Simulation summary

crystal & symmetry & case & theory & remark & result \\
\hline
CaClCsS & R3m, No. 160 & - & rVV10 & without LO-TO splitting & highest Γ-point phonon frequency 254 cm^-1 \\
CuAgB2Se4 & P-1 & - & DFT-HSE06 & doubtful: the cell and its end members may not have kept one structure & ΔH_mix relative to CuBSe₂ (C2/m) and AgBSe₂ (C2/m) -14.77 meV atom⁻¹ \\
Ga₂MgN₄Pb & I-42m, No. 121 & - & DFT-HSE06 & - & calculated band gap 1.6 eV \\
MoNb₂Pd & P4/mmm, No. 123 & - & PET-MAD-S 1.6 (machine-learned potential) & without LO-TO splitting & highest Γ-point phonon frequency 229 cm^-1 \\
LaAuPd2 & R3m & - & DFT-r2SCAN & - & average DOS within approximately ±0.2 eV of the Fermi level 0.495 states/eV per atom; Fermi-surface average of vF 4.709 10⁵ m/s \\
MgNiY₂ & P4/mmm, No. 123 & - & rMS-RPBEl & - & average DOS within approximately ±0.2 eV of the Fermi level 0.705 states/eV per atom \\
AsCaN₄P & Cc, No. 9 & - & optB88-vdW & - & calculated band gap 3.0 eV \\
S₂Se₃Zn₅ & R3m, No. 160 & - & DFT-PBEsol & - & volume per atom 21 Å³ per atom \\
IrSiY₂ & Amm2, No. 38 & +2% uniaxial strain along [001] & DFT-PBEsol & without LO-TO splitting & highest Γ-point phonon frequency 331 cm^-1 \\
NaNiO₂ & P2₁/c, No. 14 & - & DFT (LDA) & - & calculated band gap 0.0 eV \\
AsCdSbSn & Cc, No. 9 & - & rVV10 & - & volume per atom 33 Å³ per atom \\
AgAlSe₄Si & I-4, No. 82 & - & DFT-r2SCAN & - & electron effective mass 0.23 m_0 \\